First-principles data

HSE06 predicts that the (110) surface of monoclinic BaI<sub>2</sub>O<sub>6</sub> [C2/c, monoclinic] (12.3 Å film) has a calculated E<sub>g</sub>^dir of 5.219 eV.

optB88-vdW predicts that the (110) surface of tetragonal Cd<sub>2</sub>PoS [I-42d, tetragonal] (6.7 Å film) has a calculated E<sub>g</sub>^dir of 1.297 eV.

TASK predicts that the (001) surface of monoclinic CuInS<sub>3</sub>Sr [P2<sub>1</sub>/m, monoclinic] (8.1 Å film) has a calculated E<sub>g</sub>^dir of 1.396 eV.

r2SCAN+D3(BJ)-ATM predicts that the (11-20) surface of rhombohedral BeK<sub>4</sub>P<sub>2</sub> [R-3m, rhombohedral] (11.0 Å film) has a calculated E<sub>g</sub>^dir of 0.994 eV.

HSE12s gives the (010) surface of monoclinic BrCsF<sub>2</sub>Sn [Cm, monoclinic] (3.6 Å film) a calculated E<sub>g</sub>^dir of 3.936 eV.

HISS predicts that the (100) surface of monoclinic AgO<sub>2</sub>Rb [C2/c, monoclinic] (16.3 Å film) has a calculated E<sub>g</sub>^dir of 3.185 eV.

r2SCAN+SOC predicts that the (11-20) surface of rhombohedral HfP<sub>2</sub>Sr [R3m, rhombohedral] (7.6 Å film) has a calculated E<sub>g</sub>^dir of 0.664 eV.

HISS predicts that the (010) surface of monoclinic NbO<sub>5</sub>V [P2<sub>1</sub>/m, monoclinic] (7.4 Å film) has a calculated E<sub>g</sub>^dir of 4.314 eV.